Calculated properties

crystal & symmetry & method & remark & mixing enthalpy with respect to F$\bar{4}$3m InSb and F$\bar{4}$3m InAs [meV/atom] \\
\hline
As1 In2 Sb1 & P$\bar{4}$m2 & DFT-PBE & - & 21.02 \\
In4Sb3As & P-43m & hybrid DFT (HSE06) & doubtful: it includes the strain energy of another functional's geometry & 18.35 \\